Calculations on the band of the rock of SnH3 bonded to Ge (2 modes per cell) at the reacting site after the step SnH4(g) → SnH3* + H* (at the two atoms of one dimer (bare Ge and bare Ge)) on (2×1) Si(001) with H termination everywhere else (2.4 nm² cell) with r2SCAN+rVV10 (remark: not checked against measurements; this method's intensities are noisy on Si and Ge, and weak ones by twofold or more; the product may have lower forms) yield an infrared band strength per cell for out-of-plane polarisation of 2.1 km/mol.